Computed values

InB₃P₂As₂ [Amm2]
functional: MACE-MPA-0 (machine-learned potential)
lowest optical phonon at the zone centre (negative if imaginary): 69.33 cm⁻¹

YZnPO [P4/nmm]
functional: evGW0@r2SCAN
calculated smallest direct gap: 2.120 eV

iron aluminum silicide (Fe₅Al₄Si) [P4/mmm]
functional: PBEsol
lattice constant a: 2.813 Å
lattice constant c: 14.17 Å
density: 6.148 g/cm³
mean distance to the nearest neighbour: 2.429 Å
shortest distance from Fe to its first shell of neighbours: 2.372 Å
longest distance from Fe to its first shell of neighbours: 2.913 Å

CsVOBrCl₃ [P1], -2% biaxial strain in the (100) plane
functional: PBEsol
remark: doubtful
static permittivity: 7.9

NaICl₆ [R-3]
functional: vdW-DF-C09
volume: 25.2 Å³/atom

NaAgLi2ZrO4 [Cm]
functional: r2SCAN
density: 4.528 g/cm³
mean distance to the nearest neighbour: 2.042 Å
lattice constant a: 11.05 Å
lattice constant b: 3.234 Å
lattice constant c: 7.711 Å
β of the conventional cell: 127.0 °

Mg2Sn2P3As [C2], +2.25% biaxial strain in the (001) plane
functional: HISS
calculated band gap: 2.15 eV

yttrium gallium germanide (YGa₂Ge₂) [I4/mmm]
functional: r2SCAN
energy of formation: -0.25 eV/atom

NaSnGaF6 [P3]
functional: ωB97X
calculated smallest direct gap: 10.43 eV

lutetium titanium nitride (LuTiN₂) [R-3m]
functional: HSE06
remark: without LO-TO splitting
top optical phonon: 620 cm-1

intermetallic TaVMo₂ [Cmmm]
functional: r2SCAN
density of states within about 0.2 eV of the Fermi level: 0.756 states/eV per atom
mean Fermi velocity: 5.361 10⁵ m/s
Drude plasma energy (mean over directions): 7.167 eV
resistivity times mean free path, ρλ (mean over directions): 6.555 10⁻¹⁶ Ω m²

SnSi3 [R3m], -1.6% biaxial strain in the (0001) plane
functional: HSE06
calculated band gap: 0.50 eV

sodium silver thallium chloride (Na₂AgTlCl₆) [R3]
functional: PET-OMat-S (machine-learned potential)
energy of formation: -1.26 eV/atom

intermetallic Ti₄WZn₃ [P4/mmm]
functional: r2SCAN
lattice constant a: 3.181 Å
lattice constant c: 12.29 Å
density: 7.633 g/cm³
mean distance to the nearest neighbour: 2.713 Å

titanium aluminum tin carbide (Ti₄AlSnC₂) [P-6m2]
functional: SCAN+rVV10
remark: doubtful: it includes the strain energy of another functional's geometry
energy of formation: -0.84 eV/atom

intermetallic CrReNi₈ [P4/m]
functional: BEEF-vdW
energy of formation: -0.01 eV/atom